When ZrVPt6 in P4/mmm is calculated with r2SCAN, the 450 nm reflectance is 60 %, the 550 nm reflectance is 60 %, the 633 nm reflectance is 59 % and the 650 nm reflectance is 59 %.